compound	case	theory	remark	k_H/k_D for the reverse reaction at 125 °C	k_H/k_D for the reverse reaction at 400 °C
trivalent silicon defect bonded to three oxygen atoms near the SiO2/Si(001) interface in model 2	2.6 Å into the amorphous SiO2 from interface 1, total charge 0, reaction: Si• + H2S → Si-SH + H	r2SCAN + harmonic transition-state theory	one path at one site in one model; the bonds that change differ from those named; the released atom ends up bonded, not free; only H's modes are counted; no tunnelling; not checked against measurements	3.2	2.4